First-principles data

When ZrCu2Sn2 (I4/mmm) is calculated with PBEsol, the ΔHf is -0.08 eV atom⁻¹.